Q: What does rVV10 give for ordered Sn$_{0.5}$Si$_{0.5}$STe (space group P2$_1$)?
A: The maximum phonon frequency at Γ (simulation cell) is 485.8 1/cm and the mixing energy relative to SiSTe and SnSTe in the P21/c structure is 2.491 meV atom⁻¹.

Q: What does SevenNet-0 (machine-learned potential) give for CoRuVSi$_3$ (space group R3m) (-1% biaxial strain in the (0001) plane)?
A: The cell volume per atom is 14 Å^3/atom.

Q: What does HSEsol give for Ga$_3$As$_2$Sb (space group Pmn2$_1$)?
A: The calculated E$_{gap}$ is 0.6 eV.

Q: What does PBEsol give for Ag2HgSnSTe3 (space group Cm) (at 4 GPa)?
A: The cell parameter a is 8.494 Å, the lattice parameter b is 8.747 Å, the lattice constant c is 7.283 Å, the mass per unit volume is 7.185 g/cm3, the mean nearest-neighbor separation is 2.545 Å and the shortest S nearest-neighbour distance is 2.402 Å.

Q: What does r2SCAN give for HfSn$_2$GeN$_4$ (space group Cm) (+2% uniaxial strain along [010])?
A: The elastic strain energy is 3.410 meV atom⁻¹ and the stress along the uniaxial loading direction (positive for tension) is 3.520 GPa.

Task: estimate the LDA result for ordered SnS$_{0.5}$SeTe$_{0.5}$ (space group P3m1).
Answer: cell volume per atom 25 Å^3/atom

Task: estimate the PET-OMat-S (machine-learned potential) result for GaRu$_3$NbTi (space group Amm2) (+1.5% uniaxial strain along [001]).
Answer: lowest zone-center optical phonon frequency (negative if imaginary) 116.6 1/cm

Task: estimate the r2SCAN+rVV10 result for PdNiCa (space group Imma).
Answer: DOS near E$_F$ (about ±0.2 eV) 0.704 states/eV per atom

Task: estimate the PET-OMAD-S (machine-learned potential) result for Ir$_3$Ru$_3$W$_2$ (space group Amm2).
Answer: cell volume per atom 14 Å^3/atom

Q: What does vdW-DF-cx give for Sn$_2$CdPbSe$_4$ (space group C2/m)?
A: The calculated E$_g$^dir is 0.681 eV.

Q: What does r2SCAN give for BaCsCO$_3$F (space group P$\bar{6}$m2)?
A: The cell volume per atom is 20 Å^3/atom.

Task: estimate the r2SCAN+D3(BJ) result for NbBiBa$_2$O$_6$ (space group C2/m).
Answer: heat of formation -2.7 eV per atom

Task: estimate the r2SCAN result for K$_2$SbO$_3$F (space group I4mm).
Answer: cell parameter a 3.933 Å, lattice constant c 13.57 Å, mass per unit volume 4.223 g/cm3 and mean nearest-neighbor separation 2.174 Å

Q: What does r2SCAN+D3(BJ) give for 1T-HfS2 (space group P-3m1) (-4.5% uniaxial strain along [11-20])?
A: The ⟨ε$_⊥$⟩ is 0.753 %.

Q: What does MACE-MPA-0 (machine-learned potential) give for Ba3Au2Cd2As4 (space group P-3m1) (on the lattice of Ba3Au2Zn2As4) (remark: without LO-TO splitting)?
A: The top zone-centre optical mode is 161 1/cm.

Task: estimate the PBEsol0+SOC result for Sr$_4$Ba$_3$O$_7$ (space group Immm) (-3.6% uniaxial strain along [001]).
Answer: calculated E$_{gap}$ 4.4 eV

Q: What does PET-OMAD-S (machine-learned potential) give for SrMgAl (space group P4/nmm)?
A: The heat of formation is -0.1 eV per atom.

Q: What does LDA give for HgCaO$_2$ (space group R$\bar{3}$m) (+4.5% uniaxial strain along [11-20])?
A: The calculated E$_g$^dir is 2.847 eV.

Q: What does MACE-MPA-0+D3(BJ) (machine-learned potential) give for Cd$_2$BaK$_2$O$_4$ (space group C2/m)?
A: The bulk elastic modulus is 44 GPa.

When PtCo (tetragonal, P4/mmm) is measured, the saturation moment per atom is 1.18 μB (low temperature).
Q: What does LDA give for PtCo (space group P4/nmm)?
A: The net magnetization is 1.0 μB/atom.

Q: What does PBEsol give for Co$_4$Mn$_3$Ge (space group I4/mmm)?
A: The heat of formation is -0.1 eV per atom.

Q: What does PET-OMAD-S (machine-learned potential) give for GaAlNP (space group P2221)?
A: The lowest zone-center optical phonon frequency (negative if imaginary) is 122.8 1/cm.

Q: What does r2SCAN+D3(BJ)-ATM give for CaO$_2$ (space group Pna2$_1$)?
A: The cell volume per atom is 12 Å^3/atom.

Task: estimate the HISS result for Tl2H2I3Br (space group Fmm2) (-0.5% biaxial strain in the (001) plane).
Answer: lowest zone-center optical phonon frequency (negative if imaginary) -35.92 1/cm